Calculated properties

When O₆PbSc₂Sn (R3) is calculated with DFT (PBE), the V/N is 13.5 A^3/atom.